DFT results

DD-PBE0 on r2SCAN geometries gives an added Rh atom in a-SiN:H (H content 20 at.%) (+1 charge state, average over supercells) (remark: not checked against measurements; the glass is a bond-switching model; a lower path may be missing; a saddle is unconfirmed) an overall barrier to travel 10 Å from the most stable position of 3.07 eV.

transition-state theory on r2SCAN+rVV10 predicts that the reaction O-H* + MoO2Cl2 → O-MoO2Cl* + HCl at a full inhibitor layer of 2,2,6,6-tetramethyl-3,5-heptanedione (enol) (bound by Hthd + OH* → C11H19O2* + H2O; 1.4 per nm²) on non-crystalline SiO₂ with 4.1 surface OH groups per square nanometer (supercell area 1.45 nm², p_gas = 10 Pa) (remark: not checked against measurements; one patch of a glass that a learned potential made; the reference layer relaxed to a lower form; the slab has a lower form; with estimated vibrations) has a log10[k_des(product) (s⁻¹)] at 400 °C of 12.8 and a log10 of the reactive sticking coefficient at 400 °C of -5.8.